DFT results

1. MgSnCSe (R3m), -1.6% uniaxial strain along [11-20]: GGA-PBEsol lowest optical phonon at the zone centre (negative if imaginary) 91.50 cm⁻¹
2. Ca3ZnF8 (Cmmm, #65): AM05 lowest optical phonon at the zone centre (negative if imaginary) -104.6 cm⁻¹
3. NaCl-type YAs, -1.5% strain applied along the [001] axis: GGA-PBEsol lowest optical phonon at the zone centre (negative if imaginary) 187.5 cm⁻¹
4. KLiSe (P4/nmm): r2SCAN+D3(BJ) lowest optical phonon at the zone centre (negative if imaginary) 94.25 cm⁻¹, mean electronic relative permittivity 3.727, long-wavelength refractive index (mean over directions) 1.931, birefringence (extraordinary less ordinary index) -0.042
5. D022 TaAl3 (I4/mmm), +1% uniaxial strain along [001]: EAM (force field) lowest optical phonon at the zone centre (negative if imaginary) 108.0 cm⁻¹
6. La2PbSnO6 (P4/mmm, #123): MACE-MPA-0 (machine-learned potential) lowest optical phonon at the zone centre (negative if imaginary) -243.4 cm⁻¹
7. cubic perovskite CsHgF3: GGA-PBEsol lowest optical phonon at the zone centre (negative if imaginary) 57.65 cm⁻¹, mean electronic relative permittivity 3.311
8. In2Ga3AlN6 (P3m1, #156): PET-OMat-S (machine-learned potential) lowest optical phonon at the zone centre (negative if imaginary) 65.64 cm⁻¹
9. Al5As2Sb3 (I-4m2), +1.5% biaxial strain in the (001) plane, other dimensions held: GGA-PBEsol lowest optical phonon at the zone centre (negative if imaginary) 54.29 cm⁻¹
10. LiPtGa2 (Fm-3m, #225): PET-OMAD-S (machine-learned potential) lowest optical phonon at the zone centre (negative if imaginary) 137.7 cm⁻¹
11. LaHg2 (P6/mmm), -3% biaxial strain in the (0001) plane, other dimensions held: GGA-PBEsol lowest optical phonon at the zone centre (negative if imaginary) 50.02 cm⁻¹
12. TiGe2O6 (C222): SevenNet-0 (machine-learned potential) lowest optical phonon at the zone centre (negative if imaginary) -66.82 cm⁻¹
13. InGaAsBi (Pmm2, #25), lattice fixed to that of InGaAsSb: GGA-PBE (remark: doubtful: differences from other cells or methods may come from unequal k-meshes, smearings or other settings) lowest optical phonon at the zone centre (negative if imaginary) 18.80 cm⁻¹
14. YInN2 (I41/amd, #141): SevenNet-l3i5 (machine-learned potential) lowest optical phonon at the zone centre (negative if imaginary) 122.1 cm⁻¹
15. CuAu-I ordered InGaAs2 (P-4m2, #115): GGA-PBEsol lowest optical phonon at the zone centre (negative if imaginary) 57.78 cm⁻¹
16. Hg6S3Te2Se (P31m): PET-OMAD-S (machine-learned potential) lowest optical phonon at the zone centre (negative if imaginary) 16.27 cm⁻¹
17. MgCd2 (Fd-3m, #227): GGA-PBE lowest optical phonon at the zone centre (negative if imaginary) -36.94 cm⁻¹
18. GaS, two-dimensional (2D) nanosheet: GGA-PBEsol lowest optical phonon at the zone centre (negative if imaginary) 75.04 cm⁻¹
19. hexagonal diamond Si, ε_biax = +1% in the (10-10) plane, all other strains zero: GGA-PBE lowest optical phonon at the zone centre (negative if imaginary) 106.9 cm⁻¹
20. CuAl (P-6m2): GGA-PBE lowest optical phonon at the zone centre (negative if imaginary) 169.7 cm⁻¹
21. GaAl3As4 (Amm2, #38), -1.2% (100) biaxial strain: PET-MAD-S 1.6 (machine-learned potential) lowest optical phonon at the zone centre (negative if imaginary) 64.24 cm⁻¹
22. Hf4CN3 (Pmmm, #47): SevenNet-l3i5 (machine-learned potential) lowest optical phonon at the zone centre (negative if imaginary) 95.59 cm⁻¹
23. LaYO3 (P-3m1), +1% biaxial strain in the (10-10) plane, other dimensions held: MACE-MPA-0 (machine-learned potential) lowest optical phonon at the zone centre (negative if imaginary) 63.34 cm⁻¹
24. InTe (R3m, #160), lattice fixed to that of InSe: CHGNet 0.3.0+D3(BJ) (machine-learned potential) lowest optical phonon at the zone centre (negative if imaginary) -31.23 cm⁻¹